compound	case	method	remark	potential energy of interaction with the atoms 0.45 Å apart [eV]	potential energy of interaction with the atoms 0.5 Å apart [eV]	potential energy of interaction with the atoms 0.6 Å apart [eV]	potential energy of interaction with the atoms 0.7 Å apart [eV]	potential energy of interaction with the atoms 0.8 Å apart [eV]	potential energy of interaction with the atoms 0.9 Å apart [eV]
neutral Hf atom interacting with a neutral Tl atom in vacuum	lowest electronic state found, relative to the separated-atom limit	scalar-relativistic r2SCAN	not checked against measurements	7706.7	5402.8	2755.8	1522.1	879.4	526.2